First-principles data

ZnS2 in Pa-3 by DFT (r2SCAN) -> atomic volume 17.6 Å^3/atom
triclinic TlSbS2 by RPBE -> formation energy -0.36 eV/atom